Computed values

We ran r²SCAN on holmium aluminum garnet (Ho3Al5O12) and found that its atomic volume is 10.7 Å^3/atom.
We ran r²SCAN on orthorhombic Y4Ga3Si [Pmm2] and found that its atomic volume is 23.3 Å^3/atom.
When orthorhombic La3IrS2 [Immm] is calculated with r2SCAN+rVV10, the atomic volume is 26.1 Å^3/atom.
When tetragonal Ca5InSn4 [P4/mmm] is calculated with r²SCAN, the atomic volume is 27.7 Å^3/atom.